cubic Co3O4 in No. 227 / DFT-PBE / largest spin moment on one atom: 2.287 μB [measured: ordered moment = 3.4 μB (spinel, for Co, neutron diffraction)]
antifluorite Na2Se, (110) surface plane, 19.3 Å film / DFT-PBEsol (remark: doubtful: it includes the strain energy of another functional's geometry) / surface energy: 0.4 J/m²
FeSb2, slab cut parallel to the (010) plane, about 10 Å thick, with As for the outermost Sb / revPBE / calculated band gap: 0.0 eV
orthorhombic Sc2Se3 in No. 62, (010) surface plane, 5.7 Å film / DFT-PBE / calculated band gap: 1.3 eV [measured: bulk Sc2Se3 (Fddd): band gap = 2.13 eV]
trigonal Ga2AlP3 in No. 156, Si_Ga defect (site 2 of 2), 25% Si / DFT-PBEsol / lattice constant a: 3.875 Å / lattice constant c: 9.196 Å / mean distance from the doped site to its 4 nearest neighbours: 2.285 Å / change in volume per atom: -1.385 %
tetragonal NbRu2Al in No. 123 / DFT (LDA) / lattice constant a: 3.057 Å / lattice constant c: 6.012 Å / density: 9.519 g/cm³ / mean distance to the nearest neighbour: 2.623 Å / shortest distance between two atoms: 2.613 Å
orthorhombic ZrP2 in No. 62, (010) surface plane, 5.3 Å film / SevenNet-0 (machine-learned potential) / surface energy: 1.1 J/m²
monoclinic Na3WMo2O6 in No. 12 / DFT-PBE (remark: without LO-TO splitting) / top optical phonon: 626 cm⁻¹
rhombohedral Li2TaNbO6 in No. 146 / vdW-DF2 / volume: 11 Å³ per atom
A15 V3Ge, Al_Ge defect, 1 in 8 / DFT-PBEsol (remark: doubtful) / density of states within about 0.4 eV of the Fermi level: 1.202 states/eV per atom
hexagonal HfSTe in No. 186, two-dimensional crystal, 2 layers / DFT-PBE / work function: 5.1 eV
monoclinic BiSbSeTe2 in No. 10, two-dimensional crystal, 1 layer / rev-vdW-DF2 / cleavage energy: 0.3 J/m²
monoclinic TaWS4 in No. 8, two-dimensional crystal, 1 layer / DFT (LDA) (remark: doubtful: it includes the strain energy of another functional's geometry) / energy of formation: -1.1 eV per atom
tetragonal PrAg2Si2 in No. 139, (100) surface plane, 4.2 Å film / DFT-PBE / mean distance to the nearest neighbour: 2.571 Å / distance between the film's outermost nuclei: 2.224 Å / shortest distance between two atoms: 2.363 Å
Ga4TeSe2S in P3m1, neutral Se-on-Te antisite, 32-atom cell / PBE0@PBE / calculated widest gap near the Fermi level: 1.942 eV / calculated gap between filled and empty levels: 1.942 eV
hexagonal KAu5 in P6/mmm, hexagonal, rubidium-on-potassium substitution, substitution level 1/6 / MS2 (remark: doubtful: it includes the strain energy of another functional's geometry) / substitution energy: 0.2 eV
cubic RbCdF3 in No. 221 / SevenNet-0 (machine-learned potential) / longitudinal speed of sound in a polycrystal: 4.253 km/s / transverse speed of sound in a polycrystal: 2.189 km/s / elastic Debye temperature: 276.9 K [measured: longitudinal speed of sound = 4.387 km/s (cubic perovskite, 298 K, Hill average of single-crystal elastic constants, ultrasonic pulse), transverse speed of sound = 2.274 km/s (perovskite (cubic), 298 K, Hill average from single-crystal constants, ultrasonic pulse), Debye temperature = 294.5 K (perovskite (cubic), 298 K, from elastic constants, from room-temperature elastic constants, Hill average)]
monoclinic GeBiTe2 in No. 10 / PET-MAD-S 1.6 (machine-learned potential) (remark: without LO-TO splitting) / top optical phonon: 112 cm⁻¹
cubic Cd4H5F3 in No. 215 / rSCAN / energy of formation: -0.6 eV per atom
ScAl2P3 in P-6m2, (11-20) surface, 3.6 Å film / DFT-PBEsol / ionization potential: 5.1 eV
BaHfN2 in R3m, (11-20) surface, 7.3 Å film / hybrid DFT (HSE06) / ionization potential: 3.4 eV
InGa4As5 in Cm, Sb substituting for As (site 2 of 5), 1 in 15 / hybrid DFT (HSE06) / calculated gap between filled and empty levels: 0.088 eV
rhombohedral Ga4C3 in No. 166 / DFT-PBEsol / calculated band gap: 0.2 eV
rhombohedral LuTlAsCl in No. 160 / PBE+D3(BJ) (remark: without LO-TO splitting) / top optical phonon: 194 cm⁻¹
Ni3S4 in Fd-3m, neutral S vacancy, 28-atom cell / DFT-PBE / density of states within about 0.4 eV of the Fermi level: 0.536 states/eV per atom
Nb2C, (10-10) film, about 8 Å thick, with Ti for the outermost Nb / DFT-PBE / density of states within about 0.2 eV of the Fermi level: 0.879 states/eV per atom / spin polarisation near the Fermi level: 26.91 % / largest spin moment on one atom: 0.387 μB
PbSb2O6-type SrSb2O6 in P-31m, neutral Sr interstitial, 27-atom cell, from the pure elements / DFT-PBE (remark: doubtful) / defect formation energy: -0.4 eV
chalcopyrite MgGeP2, (110) surface plane, 4.1 Å film / rev-vdW-DF2 (remark: doubtful: it includes the strain energy of another functional's geometry) / surface energy: 0.8 J/m²
rhombohedral Sb2S3 in No. 166, two-dimensional crystal, 2 layers / PET-MAD-S 1.6+D3(BJ) (machine-learned potential) / cleavage energy: 0.4 J/m²
orthorhombic GeSiO4 in No. 65, (100) surface plane, 6.1 Å film / DFT-PBE / electron affinity: 5.1 eV
monoclinic HfTiN2 in No. 10, neutral V_Ti defect (site 2 of 2), 24-atom cell / DFT-PBE / density of states within about 0.4 eV of the Fermi level: 0.321 states/eV per atom
tetragonal RuNiSi4 in No. 123, (101) surface plane, 6.4 Å film / DFT-PBE / work function: 5.2 eV